According to PBEsol ΔSCF on r2SCAN+rVV10 geometries, a surface W atom (bonded to 10 W, and to I of the adsorbate; level with the adsorbate-free surface's top heavy atom; one of 6 alike) beside reacted TiI4 (split into I3Ti (on W) and I (on W)) on bare W(110) surface (at a coverage of 0.88/nm²) (remark: its lab check passed, but had no case like this; other products may be lower) has a core-level W 4f7/2 binding energy (from the Fermi level, calibrated to one measured line) of 31.18 eV and a core-level W 4f7/2 binding-energy shift (relative to the substrate's own line) of -0.21 eV.